First-principles data

Task: estimate the r²SCAN + spin-orbit coupling result for Zn2Mo3O8 [P63mc].
Answer: hole-band spin splitting 6 meV and conduction band spin-splitting energy 3 meV